[PBEsol] monoclinic Ba3Bi4Li4 in C2/m, Sb_Bi (6-fold site), 1-in-12 replacement: substitutional energy = -0.25 eV